Calculated properties

DFT (r2SCAN) gives Ta₂NbAlB₈ (space group P6/mmm, no. 191) a formation enthalpy of -0.5 eV/atom. r2SCAN+D4 predicts that HfPI (space group Pmmn, no. 59) has a magnetization M of 0.0 μB per atom. DFT (r2SCAN) gives NbO(PO₄) (space group C2/m, no. 12) a formation enthalpy of -2.7 eV/atom. r2SCAN+rVV10 gives KNaBeI₄ (space group Pnma, no. 62) a crystallographic density Dx of 3.63 g/cm3, an E_hull (compound itself excluded from the hull) of 22 meV/atom and an atomization energy per atom of 2.85 eV/atom.